At the r²SCAN level, LaAg2Pt3 in Cmmm shows an average volume per atom of 20 Å³ per atom.

At the GGA-PBEsol level, Sr6ZrO8 in No. 225 shows an average volume per atom of 17 Å³ per atom.

According to vdW-DF2, BeZnSnPbBi4 in No. 82 has an average volume per atom of 38 Å³ per atom.

According to GGA-PBEsol, K2PtSe2 in No. 71 has an average volume per atom of 26 Å³ per atom.

At the GGA-PBEsol level, MAX-phase V2GaC (under biaxial strain of +1.5% in the (0001) plane) shows an average volume per atom of 12 Å³ per atom.

At the GGA-PBEsol level, TiTaNb2Ge2 in No. 99 shows an average volume per atom of 17 Å³ per atom.

At the optB86b-vdW level, HfAuCu in No. 129 shows an average volume per atom of 17 Å³ per atom.

At the r²SCAN level, Sn2CGe in No. 186 (under biaxial strain of -3.6% in the (10-10) plane) shows an average volume per atom of 21 Å³ per atom.

According to r²SCAN, KTlS2 in No. 187 has an average volume per atom of 30 Å³ per atom.

According to LDA, TiPdCuIn in No. 216 has an average volume per atom of 15 Å³ per atom.

According to GGA-PBEsol, Au2CuSn in No. 160 has an average volume per atom of 18 Å³ per atom.

According to PBEsol+D3, RbNaZn2Sb2 in P-3m1 (remark: doubtful: it relaxed to a cell whose proportions differ from the given one's by over 8%) has an average volume per atom of 27 Å³ per atom.